Computed values

## amorphous In-Zn oxide (In:Zn = 1:1), O atom (bonded to 2 In and 1 Zn; 3.14 Å from the defect) at an O vacancy holding two H (charge 0; as two H on metals; the missing O was bonded to 4 In; nearest metals In at 2.1 Å, In at 2.2 Å, In at 2.2 Å, In at 2.3 Å and Zn at 3.5 Å)
r2SCAN results
remark: such values missed their lab check; a learned potential made the glass
electric quadrupole coupling constant C_Q of the O-17 nucleus: 3.58 MHz
quadrupole asymmetry parameter η: 0.86

## Fe (Im-3m), cleavage through a sheet of Sn on Fe sites in the (110) plane, 4.55 Sn per nm² or 1 per 4 primitive cells of the plane, neutral cell, cut between atomic planes 1.97 Å apart
RPBE on rescaled PBEsol geometries results
remark: the same calculation in PBEsol missed its lab check
E_seg per Sn atom (bulk → relaxed cleavage surface, negative values weaken cohesion): -2.13 eV
relative change in relaxed work of separation with respect to the pure crystal: -33.4 %

## Al adatom defect on a suspended 1T-PtSe2 monolayer
r²SCAN+rVV10 + spin-orbit coupling results
remark: depends on the cell's size; the same atoms are lower as another defect; such values missed their lab check
(+1/0) defect level above the top of the valence band: 0.27 eV
donor ionization energy (+1/0): 1.12 eV
defect level ε(+1/0) with respect to the vacuum level: -5.48 eV
acceptor ionization energy (0/-1): 1.59 eV
(0/-1) defect level below the bottom of the conduction band: -0.20 eV
defect level ε(0/-1) with respect to the vacuum level: -4.16 eV

## gaseous NH2, name: amino radical
B2GP-PLYP-D3(BJ)//ωB97X-D3(BJ) results
adiabatic ionization energy (AIE): 11.08 eV

## an O vacancy with added H near the interface of amorphous HfO2 on amorphous In3GaZn2O8, 1.2 Å into the amorphous In3GaZn2O8 from interface 1
r2SCAN results
remark: one site in one model; the defect moves or rebonds away from this site; a lower structure may be missing; the passivant doesn't stay bonded at the defect; a nearby site is lower; a lower state of another sort isn't counted; includes a wider rearrangement of the stack; its depth differs with its charge; not checked against measurements
Eb (positive if bound) vs. interstitial H 6.3 Å into amorphous In3GaZn2O8, EF at the valence band maximum of amorphous In3GaZn2O8: -1.74 eV

## clean Si(001)-(2×1) terraces separated by rebonded SB steps, reaction SiH2Cl2(g) → SiHCl2* + H* (dissociative adsorption) at the two atoms of the upper terrace's last dimer (bare Si and bare Si), 4.73 nm² cell
RPBE//r²SCAN+rVV10 results
remark: r2SCAN+rVV10 missed its lab check on barriers; the steps were kept buckled, though a level form with spins is lower in some methods
activation energy with respect to the adsorbed reactant: 0.11 eV
transition-state energy relative to the separated reactants: 0.35 eV
activation energy of the reverse reaction: 1.96 eV
effective energy barrier (largest climb from any state to any later state on the path): 0.35 eV

## the reaction CH3CC* → CH3C* + C* on Ru(10-11)
rev-vdW-DF2 results
remark: this method missed its lab check
barrier height from the adsorbed reactant to the transition state: 0.58 eV

## Ti(CH3NCH2) adsorbed on Al-terminated Al3Ti(110)
rev-vdW-DF2 results
d(Ti–N) in the adsorbate: 2.09 Å
d(C–N) in the adsorbate: 1.46 Å

## gaseous SiF3CH3, 10 Pa in 100 Pa of N2
unimolecular rate theory on r²SCAN-D4//PBE0-D3(BJ) results
remark: the same calculation in ωB97M-V missed its lab check on main-group rates
log10 of the upper limit to the total single-step unimolecular decomposition rate in s⁻¹ at 100 °C: -37.2
log10 of the upper limit to the total single-step unimolecular decomposition rate in s⁻¹ at 200 °C: -25.4
log10 of the upper limit to the total single-step unimolecular decomposition rate in s⁻¹ at 300 °C: -17.8
log10 of the upper limit to the total single-step unimolecular decomposition rate in s⁻¹ at 400 °C: -12.4
conservative (lower-bound) decomposition temperature, total one-step unimolecular rate of 0.01 s⁻¹: 780 °C

## non-crystalline In–Ga–Zn oxide with [In]:[Ga]:[Zn] = 1:1:2, O atom (bonded to 2 In and 1 Zn; 3.76 Å from the defect) at interstitial H (charge +1; as a hydroxyl; nearest metals Ga at 2.3 Å, Zn at 2.4 Å, Ga at 2.7 Å, Zn at 2.9 Å and Ga at 3.6 Å)
r2SCAN results
remark: such values missed their lab check; a learned potential made the glass
electric quadrupole coupling constant C_Q of the O-17 nucleus: 3.76 MHz
quadrupole asymmetry parameter η: 0.66

## outward diffusion of H at the ferromagnetic Ni(111) surface, 2.1 H atoms/nm², from its most stable site up to 2.15 Å deep to that on the surface, no tunneling
RPBE + harmonic transition-state theory on rescaled rev-vdW-DF2 geometries and vibrations results
log10 k (k in s⁻¹) at 200 °C: 11.4
log10 k (k in s⁻¹) at 300 °C: 11.7
log10 k (k in s⁻¹) at 400 °C: 11.9

## ZrCuGa (P6_3/mmc), r2SCAN structure
PBEsol + Boltzmann transport with a constant mean free path results
remark: the same calculation in r2SCAN missed its lab check; the lattice has imaginary phonons at 295 K in one or more functionals
low-field ordinary Hall constant at 295 K for a field applied along the a direction (positive if hole-like): 0.870 ×10⁻¹⁰ m³/C
ordinary Hall resistivity per unit field ρH/B at 295 K for weak B along c (negative for electron-like conduction): 4.60 ×10⁻¹⁰ m³/C
orientationally averaged weak-field ordinary Hall coefficient at 295 K: 2.11 ×10⁻¹⁰ m³/C